Simulation summary

With PET-OMAD-S (machine-learned potential), we obtain for ordered PbS0.2Te0.4Se0.4 (space group No. 44) (ε_[010] = +1.5%, uniaxial) an E_strained − E_unstrained of 2.320 meV atom⁻¹ and a longitudinal stress in uniaxial tension (+) or compression (−) of 1.611 GPa.
Calculations on Ga2Ru8TaZr5 (space group No. 10) (+2.4% equibiaxial strain in (100)) with SevenNet-l3i5 (machine-learned potential) yield an E_strained − E_unstrained of 11.56 meV atom⁻¹ and an average in-plane normal stress (+ tensile, − compressive) of 4.955 GPa.
With SevenNet-l3i5 (machine-learned potential), we obtain for Ti3Cu4 (space group I4/mmm) (-2.4% uniaxial strain along [001]) an E_strained − E_unstrained of 3.499 meV atom⁻¹ and a longitudinal stress in uniaxial tension (+) or compression (−) of -3.458 GPa.
With PET-OMAD-S (machine-learned potential), we obtain for Ag5Cu3 (space group No. 107) (ε_[100] = -3%, uniaxial) an E_strained − E_unstrained of 2.927 meV atom⁻¹ and a longitudinal stress in uniaxial tension (+) or compression (−) of -1.866 GPa.
With OFR2, we obtain for TaP (tantalum monophosphide) (space group No. 109) (+1.6% strain along [110], no Poisson relaxation) an E_strained − E_unstrained of 5.379 meV atom⁻¹ and a longitudinal stress in uniaxial tension (+) or compression (−) of 6.992 GPa.
With PET-OMat-S (machine-learned potential), we obtain for Mn4SiV3 (space group No. 166) (+2% strain along [1-100], no Poisson relaxation) an E_strained − E_unstrained of 4.924 meV atom⁻¹ and a longitudinal stress in uniaxial tension (+) or compression (−) of 6.651 GPa.
With rVV10, we obtain for C4H9N (space group No. 14) (applied [100]–[010] shear of +2.25%) an E_strained − E_unstrained of 0.106 meV atom⁻¹ and a shearing stress of 0.154 GPa.
Calculations on Mg6SSeTe4 (space group No. 156) (applied [0001]–[11-20] shear of +2.25%) with SevenNet-l3i5+D3(BJ) (machine-learned potential) yield an E_strained − E_unstrained of 0.533 meV atom⁻¹ and a shearing stress of 0.256 GPa.
Calculations on InPd (space group No. 221) (+1.5% equibiaxial strain in (111)) with PET-OMAD-S (machine-learned potential) yield an E_strained − E_unstrained of 5.012 meV atom⁻¹ and an average in-plane normal stress (+ tensile, − compressive) of 3.074 GPa.
With WC, we obtain for Ba2Br2MgS2 (space group No. 139) (+2.4% equibiaxial strain in (001)) an E_strained − E_unstrained of 9.092 meV atom⁻¹ and an average in-plane normal stress (+ tensile, − compressive) of 2.022 GPa.
With N12, we obtain for B20 cobalt monosilicide (space group No. 198) (+1.5% equibiaxial strain in (110)) an E_strained − E_unstrained of 5.730 meV atom⁻¹ and an average in-plane normal stress (+ tensile, − compressive) of 5.806 GPa.
Calculations on S4SnZr (space group No. 115) (ε_[001] = -3%, uniaxial) with PBEsol yield an E_strained − E_unstrained of 3.067 meV atom⁻¹ and a longitudinal stress in uniaxial tension (+) or compression (−) of -1.360 GPa.
Calculations on WZ aluminium arsenide (ε_[0001] = -1%, uniaxial) with PET-MAD-S 1.6 (machine-learned potential) yield an E_strained − E_unstrained of 1.045 meV atom⁻¹ and a longitudinal stress in uniaxial tension (+) or compression (−) of -1.417 GPa.
Calculations on R-phase NiTi (space group No. 147) (applied [0001]–[1-100] shear of +2.25%) with PET-OMAD-S (machine-learned potential) yield an E_strained − E_unstrained of 0.662 meV atom⁻¹ and a shearing stress of 0.723 GPa.
With r²SCAN, we obtain for S3Sc5SeSi (space group No. 8) (-2.4% equibiaxial strain in (010)) (remark: doubtful) an E_strained − E_unstrained of 17.08 meV atom⁻¹.
Calculations on CaS2C2O6F6 (space group R-3) (+1.2% biaxial strain in the (0001) plane) with r²SCAN+D3(BJ) (remark: doubtful: the pseudopotential, basis or grid may have caused an error) yield an E_strained − E_unstrained of -0.472 meV atom⁻¹ and an average in-plane normal stress (+ tensile, − compressive) of 0.115 GPa.